Mg impurity at the Σ5 (210)[001] symmetric tilt grain boundary in face-centered cubic Al (one solute atom per 0.89 nm²) was studied in DFT (r2SCAN) (remark: not checked against measurements), where its surface binding energy of the solute relative to a substitutional site in bulk Al, negative for binding, at the most stable site on either fracture surface equals -0.42 eV.